Computed values

Al1 Ir1 Y1 (P6̄2m); PBEsol; ΔEf -0.88 eV atom⁻¹
Cd2 Pb1 Se4 Zn1 (Cm), +0.8% (010) biaxial strain; PBEsol; volume 28.4 Å3/atom
In2 Pd1 Rh1 (Fm3̄m); LAK (remark: doubtful: it includes the strain energy of another functional's geometry); ΔEf -0.45 eV atom⁻¹
ZnScPdNi (F-43m); PBEsol; ΔEf -0.57 eV atom⁻¹